Rh2CdIn3 (Fmmm) | PET-MAD-S 1.6 (machine-learned potential) (remark: without LO-TO splitting) | highest-frequency Γ mode without LO–TO splitting 234 cm-1
antimony sulfochloride (P3m1) | rev-vdW-DF2 | frequency of the lowest Γ-point optical mode (negative values denote imaginary frequencies) 97.05 cm-1
Ti3MoCuNi (I4/mmm), +2% biaxial strain in the (110) plane, other dimensions held | r2SCAN+rVV10 | DOS within ~0.4 eV of EF 1.068 states/eV per atom | ΔE vs. the undeformed cell 11.64 meV per atom | avg. in-plane stress (+ = tension) 6.289 GPa
LuAlBr4Cl2 (C2) | HSE06+D3 | volume per atom 29.8 Å³ per atom